DFT results

- C15H21NO2 (space group P-1): r2SCAN+rVV10 energy separation between the two highest valence bands 0.01 eV
- PuRhGa (space group #189): r2SCAN magnitude of the Pu spin magnetic moment with spin-orbit coupling 4.43 Bohr magnetons
- BaSn2As2 (space group #166), Mössbauer signal from 119Sn nuclei: r2SCAN+rVV10 Sn Mössbauer shift δ (w.r.t. CaSnO3 or SnO2) 2.80 mm/s, Sn Mössbauer ΔE_Q 0.58 mm/s, principal EFG component V_zz at the Sn site -6.97 ×10²¹ V/m², (V_xx − V_yy)/V_zz at the Sn site 0.00
- Sc4Ta2Ga3C3 (space group #15): r2SCAN 3d orbital population per Sc atom (occupied states) 1.8, normalized first moment of the occupied Sc 3d projected density of states about E_F -2.24 eV, 5d orbital population per Ta atom (occupied states) 3.8, 4s orbital population per Ga atom (occupied states) 1.2, normalized first moment of the occupied Ga 4s projected density of states about E_F -6.01 eV, 4p orbital population per Ga atom (occupied states) 2.3
- VMnFe2 (space group #216): r2SCAN DOS at the Fermi level 0.64 per eV per atom
- Tl2TiBr5Cl (space group #107): r2SCAN+rVV10 average net Bader charge per Tl atom 0.77 e, average net Bader charge per Ti atom 1.97 e, average net Bader charge per Br atom -0.58 e, average net Bader charge per Cl atom -0.63 e
- NaAc2MnO6 (space group #14): r2SCAN+U principal EFG component V_zz at the Na site -0.34 ×10²¹ V/m², (V_xx − V_yy)/V_zz at the Na site 0.64, magnitude of the Na quadrupole coupling constant 0.856 MHz, highest nuclear quadrupole resonance frequency of sodium 0.456 MHz, principal EFG component V_zz at the Mn site 1.22 ×10²¹ V/m², (V_xx − V_yy)/V_zz at the Mn site 0.80
- Bi(CO3)F (space group #189): r2SCAN shifted to the HSE06 gap direct absorption onset at α = 1 μm⁻¹ 5.58 eV, theoretical absorption onset energy minus bandgap 0.69 eV, direct absorption onset at α = 10 μm⁻¹ 5.75 eV, direct-transition absorption coefficient α(589 nm) 0.00 per μm, η_max of an ideal 0.5 μm thick solar cell (direct transitions only) 0.0 %
- CaCoF5 (space group P21/c): HSE06 max abs(m) in Co atomic spheres 3.17 Bohr magnetons, max abs(m) in F atomic spheres 0.14 Bohr magnetons
- Ca3Rh8B6 (space group #69): r2SCAN formation energy -0.7 eV atom⁻¹
- Lu2CI2 (space group #166): r2SCAN shifted to the HSE06 gap + spin-orbit coupling ordinary-ray index of refraction at a wavelength of 589 nm 3.13, c-axis refractive index at 589 nm 2.96
- YIr2Ge2 (space group #129): r2SCAN absorptive part of the interband relative permittivity at 0.5 eV 42, absorptive part of the interband relative permittivity at 0.75 eV 29, absorptive part of the interband relative permittivity at 1 eV 41, absorptive part of the interband relative permittivity at 1.25 eV 31, absorptive part of the interband relative permittivity at 1.5 eV 22, absorptive part of the interband relative permittivity at 2 eV 16
- Rb3Cm(PO4)2 (space group #164): r2SCAN mean Rb Bader volume 25.5 Å^3, mean atomic basin volume of curium from Bader analysis 17.4 Å^3, mean P Bader volume 2.8 Å^3, mean O Bader volume 17.1 Å^3
- CaMgB14 (space group Imma): r2SCAN electron density-of-states effective mass 0.55 m₀, N_c at 300 K 1e+19 per cm³, energy difference between the first and second conduction bands 1.31 eV, hole effective mass m_p* 1.1 m₀, m*_DOS,h 3.0 m₀, valence band effective density of states N_v at 300 K 1.3e+20 per cm³
- PdZn3 (space group #139): r2SCAN reflectivity (450 nm) 56 %, reflectivity (550 nm) 59 %, reflectivity (633 nm) 60 %, reflectivity (650 nm) 64 %
- CaPt4Sn (space group #216): r2SCAN unscreened Drude plasma frequency ħω_p 3.61 eV, position of the lowest plasmon resonance 12.34 eV, percentage of solar radiation absorbed by an opaque slab 39 %, visible light transmission (VLT) through a 10 nm film 14 %, mean imaginary dielectric constant ε₂ due to interband transitions at wavelengths of 800 to 2500 nm 38
- SrAg2HgBr6 (space group #146): r2SCAN+rVV10 energy separation between the two highest valence bands 0.00 eV
- BaPt2Ga (space group #59): r2SCAN magnitude of the Ga quadrupole coupling constant 32.6 MHz, highest nuclear quadrupole resonance frequency of gallium 16.4 MHz
- AgAu7In2Sb2 (space group #12): r2SCAN absorptive part of the interband relative permittivity at 0.5 eV 144, absorptive part of the interband relative permittivity at 0.75 eV 87, absorptive part of the interband relative permittivity at 1 eV 54, absorptive part of the interband relative permittivity at 1.25 eV 38, absorptive part of the interband relative permittivity at 1.5 eV 27, absorptive part of the interband relative permittivity at 2 eV 13
- Sc2NbRu5Si2 (space group #127): r2SCAN absorptive part of the interband relative permittivity at 0.5 eV 16, absorptive part of the interband relative permittivity at 0.75 eV 11, absorptive part of the interband relative permittivity at 1 eV 16, absorptive part of the interband relative permittivity at 1.25 eV 15, absorptive part of the interband relative permittivity at 1.5 eV 19, absorptive part of the interband relative permittivity at 2 eV 22
- BaPd6Ga12 (space group #166): r2SCAN average net Bader charge per Ba atom 1.26 e, average net Bader charge per Pd atom -0.75 e, average net Bader charge per Ga atom 0.27 e
- Sc2PdAl3 (space group #194): r2SCAN magnetic moment at the Sc site 0.31 Bohr magnetons, magnetic moment at the Pd site 0.05 Bohr magnetons
- C7H7Cl5Ru (space group #2): r2SCAN+rVV10 theoretical VBM–CBM gap 2.4 eV
- GeAsP (space group P1): r2SCAN+rVV10 in-plane electron mass 0.31 m₀, electron density-of-states effective mass 0.43 m₀, N_c at 300 K 7e+18 per cm³, energy difference between the first and second conduction bands 1.09 eV, hole effective mass m_p* 0.38 m₀, in-plane hole mass 0.57 m₀